triclinic RbNbI5Cl [P1]
functional: HSE06
remark: doubtful
m_h* (harmonic average over directions): 0.665 mₑ